DFT results

1. ilmenite-type MnGeO3 in R-3, -1.5% biaxial strain in the (0001) plane: SevenNet-0 (machine-learned potential) E(ε) − E(0) 5.242 meV per atom, average in-plane stress (tensile positive) -5.153 GPa
2. ordered Ga0.2In0.6Al0.2N in R3m, -2.25% uniaxial strain along [11-20]: PET-OMAD-S (machine-learned potential) E(ε) − E(0) 3.931 meV per atom, uniaxial tensile stress (negative in compression) -4.128 GPa
3. ordered CdSe0.75Te0.25 in Cm, +2.4% biaxial strain in the (100) plane, other dimensions held: Stillinger-Weber (force field) E(ε) − E(0) 12.31 meV per atom, average in-plane stress (tensile positive) 2.697 GPa
4. NiAs-type molybdenum mononitride in P6_3/mmc, +5.4% shear strain between [11-20] and [1-100]: PET-MAD-S 1.6 (machine-learned potential) E(ε) − E(0) 10.88 meV per atom, shear stress τ 6.737 GPa
5. ordered HgS0.2Te0.8 in Imm2, +1% biaxial strain in the (010) plane: DFT-PBEsol E(ε) − E(0) 1.413 meV per atom, average in-plane stress (tensile positive) 0.694 GPa
6. C10H10F6ClN2P in C2/m, +4.5% shear strain between [100] and [010]: r²SCAN+D3(BJ) E(ε) − E(0) 0.093 meV per atom, shear stress τ 0.059 GPa
7. SrHOCl in P6_3mc, +2.25% biaxial strain in the (11-20) plane, other dimensions held: DFT-PBEsol E(ε) − E(0) 4.183 meV per atom, average in-plane stress (tensile positive) 1.783 GPa
8. Hg2Zn5S7 in I-4m2, -1% biaxial strain in the (001) plane: Stillinger-Weber (force field) E(ε) − E(0) 1.125 meV per atom, average in-plane stress (tensile positive) -0.819 GPa
9. Sn7S2Se2Te3 in R-3m, -1.2% biaxial strain in the (0001) plane: PET-OMat-S (machine-learned potential) E(ε) − E(0) 1.174 meV per atom, average in-plane stress (tensile positive) -0.554 GPa
10. zinc-blende HgSe in F-43m, +3% shear strain between [001] and [110]: DFT-PBEsol E(ε) − E(0) 1.734 meV per atom, shear stress τ 0.661 GPa
11. HfSi4C4Sn in Cm, -3% biaxial strain in the (001) plane: DFT-r2SCAN E(ε) − E(0) 25.47 meV per atom, average in-plane stress (tensile positive) -10.03 GPa
12. Cd3Hg2ZnTe6 in P3m1, +1.6% biaxial strain in the (0001) plane: PET-OMat-S+D3(BJ) (machine-learned potential) E(ε) − E(0) 3.596 meV per atom, average in-plane stress (tensile positive) 1.075 GPa